DFT results

crystal  space group  case  functional  remark  formation energy [eV]
MgY₂Pd₃Al₄  P-4m2, No. 115  neutral Y on the Mg site, 40-atom supercell, referenced to the pure elements  DFT-HSE06  doubtful: it includes the strain energy of another functional's geometry  0.22
Na₂LiRhCl₆  R3, No. 146  neutral Na vacancy (site 1 of 2), 30-atom supercell, referenced to the pure elements  PET-OMat-S (machine-learned potential)  -  3.49
Sn3Ge7Si6  R3m  neutral Si vacancy (site 1 of 6), 48-atom cell, from the pure elements  MACE-MPA-0 (machine-learned potential)  -  2.06
Zn₆Se₅Te  Cm, No. 8  neutral Se vacancy (site 1 of 5), 36-atom supercell, referenced to the pure elements  DFT (LDA)  doubtful: it includes the strain energy of another functional's geometry  3.79